Computed values

## ferroelectric orthorhombic hafnium dioxide, (F$_{\mathrm{O}}$ + Sc$_{\mathrm{Hf}}$) complex, charge -1, spin 1/2, on the O site with 3 Hf at a mean 2.10 Å, about C1 symmetry, nucleus: Sc with 6 O at 2.11 to 2.36 Å and 1 F at 2.14 Å, part of the defect, 3.89 Å from the atom with the most spin
r²SCAN on HSE06 geometries results
remark: this charge is never the stable one; the electron may be partly the host's own
net spin on the atom (in its Voronoi cell): 0.009 electrons